{"compound": "monoclinic TiNbCN", "space_group": "C2/m, monoclinic", "method": "PET-MAD-S 1.6 (machine-learned potential)", "lowest optical-branch frequency at the BZ center (negative for an imaginary mode) [1/cm]": 165.9}
{"compound": "orthorhombic ScCoSn", "space_group": "Fmmm, orthorhombic", "method": "SevenNet-0 (machine-learned potential)", "remark": "doubtful: it relaxed to a cell whose proportions differ from the given one's by over 8%", "lowest optical-branch frequency at the BZ center (negative for an imaginary mode) [1/cm]": 63.67}
{"compound": "CuGaI4", "space_group": "C2/m", "method": "PBE+D3(BJ)", "lowest optical-branch frequency at the BZ center (negative for an imaginary mode) [1/cm]": 34.17}
{"compound": "orthorhombic Cd5SSe4", "space_group": "Imm2, orthorhombic", "method": "Stillinger-Weber (force field)", "lowest optical-branch frequency at the BZ center (negative for an imaginary mode) [1/cm]": 63.74}
{"compound": "MgCdZnTe3", "space_group": "P63mc", "method": "PBEsol", "lowest optical-branch frequency at the BZ center (negative for an imaginary mode) [1/cm]": 12.94}
{"compound": "orthorhombic Sn2NBr", "space_group": "Pmn2_1, orthorhombic", "method": "PET-MAD-S 1.6+D3(BJ) (machine-learned potential)", "lowest optical-branch frequency at the BZ center (negative for an imaginary mode) [1/cm]": 49.62}
{"compound": "monoclinic PtPdGeSi", "space_group": "P2_1/m, monoclinic", "method": "PET-MAD-S 1.6 (machine-learned potential)", "lowest optical-branch frequency at the BZ center (negative for an imaginary mode) [1/cm]": 62.22}
{"compound": "orthorhombic InGaAlAs3", "space_group": "Imm2, orthorhombic", "method": "PET-OMAD-S+D3(BJ) (machine-learned potential)", "lowest optical-branch frequency at the BZ center (negative for an imaginary mode) [1/cm]": 49.87}
{"compound": "rhombohedral MgHgZn3S5", "space_group": "R3m, rhombohedral", "method": "PET-OMAD-S (machine-learned potential)", "lowest optical-branch frequency at the BZ center (negative for an imaginary mode) [1/cm]": 29.70}
{"compound": "monoclinic InGaS3", "space_group": "Cc, monoclinic", "method": "PBEsol", "lowest optical-branch frequency at the BZ center (negative for an imaginary mode) [1/cm]": 50.69}
{"compound": "tetragonal BeZn4Se5", "space_group": "I-4m2, tetragonal", "method": "PET-OMat-S (machine-learned potential)", "lowest optical-branch frequency at the BZ center (negative for an imaginary mode) [1/cm]": 54.00}
{"compound": "trigonal RuCoNi", "space_group": "P3m1, trigonal", "method": "MACE-MPA-0 (machine-learned potential)", "lowest optical-branch frequency at the BZ center (negative for an imaginary mode) [1/cm]": 105.2}
{"compound": "hexagonal TiNbN2", "space_group": "P-6m2, hexagonal", "method": "MACE-MPA-0 (machine-learned potential)", "lowest optical-branch frequency at the BZ center (negative for an imaginary mode) [1/cm]": 216.1}
{"compound": "trigonal GaAlNP", "space_group": "P3m1, trigonal", "method": "PET-OMat-S (machine-learned potential)", "lowest optical-branch frequency at the BZ center (negative for an imaginary mode) [1/cm]": 65.44}
{"compound": "TaNbN", "space_group": "P3m1", "method": "PET-MAD-S 1.6 (machine-learned potential)", "lowest optical-branch frequency at the BZ center (negative for an imaginary mode) [1/cm]": 53.93}
{"compound": "monoclinic Bi2Sb2Se3Te3", "space_group": "Pm, monoclinic", "method": "PBE+D3(BJ)", "lowest optical-branch frequency at the BZ center (negative for an imaginary mode) [1/cm]": 44.11}
{"compound": "rhombohedral LiGaAsI", "space_group": "R3m, rhombohedral", "method": "MACE-MPA-0 (machine-learned potential)", "lowest optical-branch frequency at the BZ center (negative for an imaginary mode) [1/cm]": 43.25}
{"compound": "orthorhombic InGa2Al2Sb5", "space_group": "Imm2, orthorhombic", "method": "PBE", "lowest optical-branch frequency at the BZ center (negative for an imaginary mode) [1/cm]": 38.84}
{"compound": "triclinic MnReS4", "space_group": "P-1, triclinic", "method": "MACE-MPA-0+D3(BJ) (machine-learned potential)", "lowest optical-branch frequency at the BZ center (negative for an imaginary mode) [1/cm]": 88.79}
{"compound": "trigonal Zn2AsI", "space_group": "P3m1, trigonal", "method": "PBEsol", "lowest optical-branch frequency at the BZ center (negative for an imaginary mode) [1/cm]": 31.89}
{"compound": "rhombohedral Mg2CdZnO4", "space_group": "R3m, rhombohedral", "method": "PBE", "lowest optical-branch frequency at the BZ center (negative for an imaginary mode) [1/cm]": 92.05}
{"compound": "In2TeSe", "space_group": "R3m", "method": "MACE-MPA-0+D3(BJ) (machine-learned potential)", "lowest optical-branch frequency at the BZ center (negative for an imaginary mode) [1/cm]": 18.20}
{"compound": "monoclinic KAgO2", "space_group": "P2_1/c, monoclinic", "method": "PBEsol", "lowest optical-branch frequency at the BZ center (negative for an imaginary mode) [1/cm]": -65.60}
{"compound": "rhombohedral NbSiC2", "space_group": "R3m, rhombohedral", "method": "PET-OMAD-S (machine-learned potential)", "lowest optical-branch frequency at the BZ center (negative for an imaginary mode) [1/cm]": 143.6}